## a-InGaO (In:Ga = 1:1), Ga atom (neighbours O at 1.82, 1.85, 1.86 and 1.87 Å; nearest metal Ga at 3.05 Å; 4.58 Å from the defect) at an O vacancy (charge +1; the missing O was bonded to 3 Ga; nearest metals Ga at 1.8 Å, Ga at 2.0 Å, Ga at 2.5 Å, In at 3.4 Å and Ga at 3.9 Å)
LAK on r2SCAN geometries results
remark: a learned potential made the glass; it may ionize in a larger cell; this form is never the stable one in HSE06
spin-up minus spin-down s-electron count in the atomic PAW sphere: 0.006 electrons
p contribution to the atom's net spin in its projector augmented-wave (PAW) sphere: 0.005 electrons
n_d↑ − n_d↓ in the atom's PAW sphere: 0.001 electrons

## non-crystalline In–Ga–Zn oxide with [In]:[Ga]:[Zn] = 2:3:1, O atom (neighbours Ga at 1.83 Å (which has 4 O), In at 1.98 Å (5 O), In at 2.13 Å (6 O); 1.99 Å from the defect) at an O vacancy (charge +1; the missing O was bonded to 1 In, 1 Ga and 2 Zn; nearest metals Zn at 1.9 Å, Zn at 1.9 Å, Ga at 2.0 Å, In at 2.4 Å and In at 3.3 Å)
HSE06 on r2SCAN geometries results
remark: a learned potential made the glass; the structure isn't a minimum in HSE06; this form is never the stable one in HSE06
spin-up minus spin-down s-electron count in the atomic PAW sphere: 0.004 electrons
p contribution to the atom's net spin in its projector augmented-wave (PAW) sphere: 0.046 electrons

## amorphous In-Ga-Zn oxide (In:Ga:Zn = 5:1:3), In atom (neighbours O at 2.15, 2.17, 2.30, 2.32 and 2.45 Å; nearest metal Zn at 3.15 Å; 2.11 Å from the defect) with the most spin in its sphere at an O vacancy (charge +1; the missing O was bonded to 2 In, 1 Ga and 1 Zn; nearest metals In at 2.1 Å, Zn at 2.3 Å, In at 2.6 Å, In at 3.2 Å and Ga at 3.2 Å)
DFT-r2SCAN results
remark: a learned potential made the glass; it may ionize in a larger cell; this form is never the stable one in HSE06
spin-up minus spin-down s-electron count in the atomic PAW sphere: 0.130 electrons
p contribution to the atom's net spin in its projector augmented-wave (PAW) sphere: 0.069 electrons
n_d↑ − n_d↓ in the atom's PAW sphere: 0.002 electrons

## amorphous In-Ga oxide (In:Ga = 1:5), Ga atom (neighbours O at 1.80, 1.82, 1.85 and 1.90 Å; nearest metal Ga at 3.00 Å; 3.07 Å from the defect) at interstitial H (charge 0; as unbonded H; nearest metals Ga at 2.2 Å, Ga at 2.9 Å, Ga at 3.0 Å, Ga at 3.1 Å and Ga at 3.1 Å)
HSE06 on r2SCAN geometries results
remark: a learned potential made the glass; this form is never the stable one in HSE06
spin-up minus spin-down s-electron count in the atomic PAW sphere: -0.001 electrons
p contribution to the atom's net spin in its projector augmented-wave (PAW) sphere: -0.001 electrons
n_d↑ − n_d↓ in the atom's PAW sphere: 0.000 electrons